DFT results

compound & theory & remark & E_f(W_Ti) with respect to solid W and Ti [eV] \\
\hline
W in place of one Ti atom 4.0 Å below the Al-terminated Al3Ti(110) surface & rev-vdW-DF2 & this method missed its lab check on pure metals & 0.69 \\